DFT results

r2SCAN+rVV10 run on a-SiO₂ (4.1 OH/nm²), band of the umbrella of CH3 bonded to N (one mode per cell) at the reacting site after the step O-H* + (O)2Hf(NEtMe)2* → (O)3Hf(NEtMe)* + HNEtMe (earlier: Hf(NEtMe)4 binds at O-H and loses NEtMe as HNEtMe, then the grafted group loses NEtMe as HNEtMe to another O-H), computational cell 1.5 nm² in area (remark: such values missed their lab check in r2SCAN+rVV10; one small patch, and a learned potential made the glass; the product may have lower forms) finished: harmonic frequency = 1441 cm-1
LAK on r2SCAN+rVV10 geometries run on 2H-MoS2 (P63/mmc) with F on 6.25% of the S sites (2.3×10²¹ cm⁻³), bulk layered crystal, periodic array of neutral dopants, at the undoped r2SCAN+rVV10 lattice, site symmetry m, no spin-orbit coupling (remark: not checked against measurements; another form is close in energy, and other methods may prefer it) finished: shift on doping of the fourth-lowest level into which the conduction band edge splits (majority spin) = 0.212 eV, spectral weight of the fourth-lowest level into which the conduction band edge splits (majority spin) = 27 %